amorphous Si3N4 surface with 4.3 NH2 nm⁻² and 4.3 NH nm⁻², reaction [CHO2]* + HfCl4 → Cl* + [CHO2]HfCl3 at a full inhibitor layer of HCOOH (bound by HCOOH + NH2* → CHO2* + NH3; 4.3 per nm²), less one molecule per cell,, supercell area 1.16 nm², p_gas = 10 Pa by transition-state theory on r2SCAN+rVV10 (remark: not checked against measurements; an unconfirmed saddle; its edge-sharing tetrahedra may be unusually reactive; one patch of a glass that a learned potential made; the slab has a lower form; with estimated vibrations) -> log10 of the net rate per site in s⁻¹, ignoring competing reactions (150 °C) -3.9, log10 of the net rate per site in s⁻¹, ignoring competing reactions (250 °C) -0.3, log10 of the net rate per site in s⁻¹, ignoring competing reactions (350 °C) 1.1
methylated a-SiO2 (SiOCH model) with 2.8 Si-CH3 and 1.4 OH per nm², reaction O-H* + Ru(PhEt)(Et-chd) → O-Ru(PhEt)(Et-chd·H)* (Ru(PhEt)(Et-chd) = (1-ethyl-1,4-cyclohexadiene)(ethylbenzene)ruthenium), supercell area 1.45 nm², p_gas = 10 Pa by transition-state theory on optB88-vdW//r2SCAN+rVV10 (remark: r2SCAN+rVV10 missed its lab check on sticking probabilities; a lower path may exist; one patch of a glass that a learned potential made; the product can fall back, so it assumes a further step that takes 1 s; the slab may have a lower form; with estimated vibrations) -> log10 of the net rate per site in s⁻¹, ignoring competing reactions (150 °C) -7.0, log10 of the net rate per site in s⁻¹, ignoring competing reactions (250 °C) -8.7, log10 of the net rate per site in s⁻¹, ignoring competing reactions (350 °C) -9.9, log10 of the net rate per site in s⁻¹, ignoring competing reactions (450 °C) -10.8
amorphous Al2O3 with 7.2 OH per nm², carrying the product of Mo(cht)(CO)3 → Mo(cht)(CO)2* + CO, reaction Mo(cht)(CO)2* + H2 → Mo(cht)(CO)2(H2) (which leaves the surface), supercell area 1.11 nm², p_gas = 10 Pa by transition-state theory on optB88-vdW//r2SCAN+rVV10 (remark: not checked against measurements; one patch of a glass that a learned potential made; the slab has a lower form) -> log10 of the net rate per site in s⁻¹, ignoring competing reactions (150 °C) -8.9, log10 of the net rate per site in s⁻¹, ignoring competing reactions (250 °C) -5.5, log10 of the net rate per site in s⁻¹, ignoring competing reactions (350 °C) -3.3, log10 of the net rate per site in s⁻¹, ignoring competing reactions (450 °C) -2.0
clean TiN(100), reaction Ru(dmbd)(CO)3 → Ru(dmbd)(CO)2* + CO* (Ru(dmbd)(CO)3 = tricarbonyl(2,3-dimethylbutadiene)ruthenium) at a full inhibitor layer of butylphosphonic acid (bound by BuPO3H2 → PC4H10O3* + ½ H2; 5.6 per nm²), supercell area 1.78 nm², p_gas = 10 Pa by transition-state theory on rev-vdW-DF2//r2SCAN+rVV10 (remark: not checked against measurements; a surface atom is drawn up, over an unknown barrier; from a constrained structure, not a true saddle; its electronic state is in doubt; the final products' energy is unknown; with estimated vibrations) -> log10 of the net rate per site in s⁻¹, ignoring competing reactions (150 °C) -132.1, log10 of the net rate per site in s⁻¹, ignoring competing reactions (250 °C) -107.4, log10 of the net rate per site in s⁻¹, ignoring competing reactions (350 °C) -90.6